Simulation summary

- Si(001)-(2×1) surface terminated with hydrogen except at the reaction site, band of the skeletal bend at B bonded to two Cl and Si (mixed with the skeletal bend at Si bonded to B and three Si; motion of the slab's own bonds; one mode per cell) at the reacting site after the step BCl3(g) → BCl2* + Cl* (at the two atoms of one dimer (bare Si and bare Si)), 2.4 nm² cell: rev-vdW-DF2 (remark: the product may have lower forms) harmonic vibrational frequency 409 cm⁻¹
- amorphous SiO2 with 4.1 OH per nm², band of the rock of CH3 bonded to Si (mixed with the symmetric Si-O stretch of O bonded to two Si; the 2nd highest in wavenumber of 3 such; 2 modes per cell) at the reacting site after the step O-H* + O-SiMe2(NMe2)* → (O)2SiMe2* + HNMe2 (earlier: SiMe2(NMe2)2 binds at O-H and loses NMe2 as HNMe2), 1.5 nm² cell: r²SCAN+rVV10 (remark: such values missed their lab check in r2SCAN+rVV10; one small patch, and a learned potential made the glass; the product may have lower forms) intensity-weighted mean harmonic frequency 764 cm⁻¹, harmonic wavenumber ν̃ of the deuterated analogue (D instead of H) 650 cm⁻¹